Compound & Case & Method & Remark & Adsorption energy, negative when adsorption is favourable [eV] \\
\hline
GeF$_{4}$/α-cristobalite SiO$_{2}$(101), single-silanol density 4.9 nm⁻² & undissociated, 0.61 molecules/nm² & RPBE-D3//r²SCAN+rVV10 & the same calculation in r2SCAN+rVV10 missed its lab check; at best metastable, as a reacted form is lower in r2SCAN+rVV10 & -0.29 \\